Calculated properties

* freestanding ZrO2 membrane with (111) faces and 6 cation layers, derived from the polar oIII polymorph (Pca2_1), polar axis c, with 1 × (OH⁻ added on the positive face and H⁺ added on the negative face), doped with 1 La for Zr and 1 interstitial H per 46 Å² cell, dopants in the middle layers: PBEsol on r2SCAN+rVV10 geometries (remark: not checked against measurements) dopant solution energy (H2O and hexagonal La2O3 consumed, monoclinic ZrO2 formed) 0.252 eV per La